Relaxed structures from a DFT study of N on O's site next to N on O's site in GeO2 (P3121)

They can include metastable forms, forms that only their symmetry keeps from distorting, and reference structures, such as a clean host or a free molecule. Many lattices were held, and may come from another functional. Learned potentials proposed many of the starting structures, and made any amorphous part.

A supercell with the defect (24 Ge, 2 N and 46 O atoms, charge +1, net moment 1 μB), relaxed in r2SCAN:
72
Lattice="0 -8.6383 -5.6746 0 8.6383 -5.6746 9.9746 0 5.6746" pbc="T T T"
O 0.846 1.151 -9.768
Ge 2.101 0.021 -9.316
O 1.319 -1.477 -8.978
O 3.219 0.419 -8.053
O 0.683 -4.007 -8.039
Ge 1.407 -2.504 -7.551
Ge 3.85 1.977 -7.535
O 3.057 -2.821 -7.069
O 0.538 1.674 -7.028
O 5.501 1.741 -7.038
O 0.581 -1.747 -6.21
O 5.526 -1.69 -6.225
O 0.539 6.953 -6.176
O 3.012 2.626 -6.144
Ge 3.888 -2.021 -5.739
Ge 1.355 2.374 -5.65
Ge 6.29 2.423 -5.624
Ge 1.225 -6.571 -5.535
O 3.1 -0.502 -5.402
O 8.248 -0.365 -5.181
O 0.727 3.921 -5.153
O 0.995 -4.894 -5.1
O 5.514 3.901 -5.102
O 3.742 -2.979 -4.277
O 8.689 -2.987 -4.283
O 1.27 1.316 -4.255
O 6.19 1.334 -4.256
O 3.74 5.852 -4.28
Ge 2.262 -0.08 -3.935
Ge 7.248 0.019 -3.795
Ge 4.748 -4.304 -3.746
Ge 4.604 4.394 -3.683
O 3.699 -5.629 -3.275
O 1.195 -1.291 -3.279
O 6.246 -1.332 -3.331
O 8.771 3.012 -3.283
O 3.577 3.111 -2.937
O 3.556 0.229 -2.781
O 0.856 -3.932 -2.395
O 8.218 0.403 -2.385
O 5.729 4.733 -2.392
O 5.719 -3.89 -2.349
Ge 8.754 -6.654 -1.865
Ge 1.373 -2.344 -1.893
Ge 6.377 -2.328 -1.905
Ge 3.959 1.688 -1.946
Ge 8.873 1.945 -1.899
Ge 6.394 6.273 -1.916
O 8.008 -2.604 -1.361
O 3.04 -2.482 -1.377
O 0.443 1.696 -1.363
O 5.594 1.682 -1.391
O 8.043 6.036 -1.399
O 5.546 -1.542 -0.555
O 7.944 -5.947 -0.475
O 8.039 2.649 -0.518
N 2.934 1.203 -0.29
Ge 8.906 -1.962 -0.003
Ge 3.9 -1.759 -0.048
Ge 6.403 2.38 0.011
Ge 8.853 6.709 0.002
N 3.107 0.029 0.386
O 5.673 3.889 0.501
O 8.339 -0.407 0.552
O 8.83 -3.091 1.329
O 6.217 1.278 1.355
Ge 9.871 -4.371 1.881
Ge 7.275 -0.009 1.885
Ge 9.681 4.306 1.892
O 6.251 -1.346 2.342
O 8.631 2.997 2.385
O 8.164 0.417 3.329

A supercell with the defect (24 Ge, 2 N and 46 O atoms, charge +1, net moment 1 μB), relaxed in HSE06:
72
Lattice="0 -8.6383 -5.6746 0 8.6383 -5.6746 9.9746 0 5.6746" pbc="T T T"
O 0.859 1.133 -9.779
Ge 2.109 0.019 -9.323
O 1.36 -1.481 -8.981
O 0.678 -3.988 -8.059
O 3.209 0.44 -8.068
Ge 1.403 -2.503 -7.562
Ge 3.843 1.978 -7.536
O 3.031 -2.827 -7.055
O 0.514 1.679 -7.015
O 5.474 1.733 -7.019
O 0.557 -1.747 -6.249
O 5.496 -1.709 -6.241
O 2.986 2.62 -6.168
O 0.509 6.937 -6.199
Ge 3.874 -2.041 -5.74
Ge 1.349 2.362 -5.653
Ge 6.279 2.402 -5.623
Ge 1.224 -6.588 -5.535
O 3.093 -0.535 -5.39
O 8.244 -0.395 -5.165
O 1.013 -4.926 -5.08
O 0.721 3.891 -5.138
O 5.501 3.861 -5.084
O 3.757 -3.003 -4.294
O 8.702 -3.006 -4.304
O 1.288 1.301 -4.275
O 6.208 1.316 -4.267
O 3.758 5.834 -4.296
Ge 2.269 -0.084 -3.938
Ge 7.255 0.013 -3.793
Ge 4.758 -4.309 -3.744
Ge 4.606 4.384 -3.683
O 3.725 -5.627 -3.263
O 1.215 -1.281 -3.266
O 6.262 -1.324 -3.31
O 8.798 3.016 -3.275
O 3.591 3.117 -2.913
O 3.553 0.253 -2.798
O 0.859 -3.913 -2.415
O 5.711 -3.87 -2.356
O 8.216 0.424 -2.399
O 5.724 4.752 -2.411
Ge 8.747 -6.651 -1.863
Ge 1.363 -2.34 -1.896
Ge 6.367 -2.324 -1.899
Ge 3.949 1.687 -1.941
Ge 8.868 1.952 -1.901
Ge 6.38 6.278 -1.918
O 3.013 -2.466 -1.358
O 5.564 1.692 -1.366
O 8.012 6.043 -1.387
O 7.981 -2.598 -1.342
O 0.422 1.71 -1.345
O 5.518 -1.552 -0.567
O 7.914 -5.964 -0.491
O 8.017 2.643 -0.541
N 2.918 1.182 -0.299
Ge 8.907 -1.974 -0.01
Ge 3.889 -1.768 -0.045
Ge 6.402 2.373 0.013
Ge 8.841 6.696 -0.003
N 3.099 0.022 0.381
O 5.692 3.869 0.529
O 8.343 -0.44 0.571
O 8.865 -3.113 1.299
O 6.247 1.263 1.338
Ge 9.888 -4.38 1.874
Ge 7.286 -0.016 1.886
Ge 9.681 4.299 1.889
O 6.262 -1.331 2.36
O 8.642 3.005 2.404
O 8.169 0.433 3.313

A supercell with the defect (24 Ge, 2 N and 46 O atoms, charge +1, net moment 1 μB), relaxed in PBEsol:
72
Lattice="0 -8.6383 -5.6746 0 8.6383 -5.6746 9.9746 0 5.6746" pbc="T T T"
O 0.842 1.157 -9.76
Ge 2.103 0.025 -9.31
O 1.316 -1.48 -8.987
O 0.679 -4.014 -8.03
O 3.223 0.411 -8.037
Ge 1.407 -2.505 -7.551
Ge 3.85 1.981 -7.533
O 3.064 -2.833 -7.079
O 0.548 1.668 -7.034
O 5.509 1.737 -7.047
O 0.591 -1.743 -6.2
O 5.533 -1.68 -6.217
O 0.55 6.961 -6.165
O 3.022 2.636 -6.132
Ge 3.888 -2.026 -5.741
Ge 1.358 2.372 -5.645
Ge 6.288 2.423 -5.623
Ge 1.222 -6.568 -5.536
O 3.099 -0.499 -5.411
O 8.254 -0.348 -5.186
O 0.729 3.929 -5.16
O 0.996 -4.883 -5.109
O 5.516 3.914 -5.114
O 3.734 -2.975 -4.269
O 8.68 -2.979 -4.276
O 3.735 5.858 -4.27
O 1.27 1.319 -4.241
O 6.181 1.341 -4.243
Ge 2.268 -0.083 -3.932
Ge 7.251 0.026 -3.791
Ge 4.751 -4.302 -3.744
Ge 4.613 4.399 -3.682
O 3.694 -5.634 -3.285
O 1.184 -1.293 -3.286
O 6.242 -1.333 -3.342
O 8.762 3.008 -3.292
O 3.569 3.114 -2.945
O 3.569 0.218 -2.774
O 0.853 -3.941 -2.386
O 8.219 0.397 -2.37
O 5.739 4.728 -2.382
O 5.719 -3.895 -2.336
Ge 8.75 -6.651 -1.865
Ge 1.369 -2.344 -1.894
Ge 6.376 -2.322 -1.904
Ge 3.963 1.693 -1.948
Ge 8.876 1.95 -1.895
Ge 6.398 6.282 -1.917
O 8.014 -2.609 -1.37
O 3.047 -2.487 -1.389
O 0.447 1.692 -1.372
O 5.608 1.682 -1.4
O 8.055 6.043 -1.41
O 7.95 -5.94 -0.465
O 5.55 -1.529 -0.548
O 8.05 2.662 -0.507
N 2.933 1.199 -0.291
Ge 8.907 -1.962 -0.003
Ge 3.896 -1.759 -0.048
Ge 6.407 2.385 0.013
Ge 8.855 6.716 0.003
N 3.115 0.041 0.391
O 8.347 -0.395 0.541
O 5.677 3.904 0.493
O 8.815 -3.088 1.338
O 6.209 1.284 1.362
Ge 9.867 -4.369 1.879
Ge 7.277 -0.007 1.881
Ge 9.679 4.308 1.89
O 6.245 -1.348 2.328
O 8.619 2.995 2.376
O 8.161 0.41 3.338

A supercell with the defect (24 Ge, 2 N and 46 O atoms, charge +1, net moment 1 μB), relaxed in RPBE:
72
Lattice="0 -8.6383 -5.6746 0 8.6383 -5.6746 9.9746 0 5.6746" pbc="T T T"
O 0.833 1.174 -9.757
Ge 2.091 0.02 -9.305
O 1.27 -1.48 -8.978
O 0.679 -4.039 -8.006
O 3.248 0.374 -8.037
Ge 1.41 -2.515 -7.534
Ge 3.861 1.966 -7.533
O 3.082 -2.846 -7.072
O 0.566 1.662 -7.032
O 0.609 -1.73 -6.17
O 5.557 -1.657 -6.209
O 3.053 2.646 -6.113
O 0.578 6.981 -6.141
Ge 3.898 -2.002 -5.733
Ge 1.37 2.395 -5.636
Ge 6.306 2.442 -5.632
Ge 1.243 -6.542 -5.535
O 3.109 -0.458 -5.413
O 8.26 -0.315 -5.196
O 0.758 3.976 -5.16
O 1.007 -4.842 -5.117
O 5.541 3.957 -5.137
O 8.647 -2.971 -4.268
O 3.709 5.865 -4.256
O 3.702 -2.951 -4.248
O 1.242 1.34 -4.22
O 6.155 1.355 -4.243
Ge 2.25 -0.075 -3.924
Ge 7.24 0.033 -3.79
Ge 4.723 -4.3 -3.745
Ge 4.617 4.401 -3.687
O 6.219 -1.338 -3.356
O 3.652 -5.639 -3.291
O 1.15 -1.292 -3.283
O 8.725 3.009 -3.297
O 3.545 3.117 -2.953
O 3.567 0.195 -2.755
O 0.848 -3.962 -2.369
O 8.227 0.377 -2.357
O 5.768 4.701 -2.382
O 5.736 -3.929 -2.341
Ge 3.979 1.693 -1.953
Ge 8.772 -6.656 -1.869
Ge 1.377 -2.353 -1.885
Ge 6.388 -2.338 -1.914
Ge 8.878 1.95 -1.887
Ge 6.411 6.276 -1.919
O 5.539 -6.914 -1.391
O 8.042 -2.625 -1.389
O 3.07 -2.523 -1.396
O 0.486 1.679 -1.386
O 5.643 1.678 -1.425
O 8.084 6.03 -1.422
O 7.985 -5.912 -0.46
O 5.579 -1.523 -0.54
O 8.068 2.698 -0.49
N 2.974 1.231 -0.266
Ge 3.911 -1.76 -0.051
Ge 8.904 -1.944 0
Ge 6.407 2.407 0.011
Ge 8.864 6.732 0.006
N 3.126 0.045 0.395
O 8.346 -0.355 0.526
O 5.643 3.932 0.464
O 8.768 -3.075 1.353
O 6.177 1.306 1.374
Ge 9.845 -4.359 1.881
Ge 7.263 0.007 1.881
Ge 9.673 4.318 1.893
O 6.221 -1.345 2.32
O 8.603 2.989 2.359
O 8.178 0.39 3.345
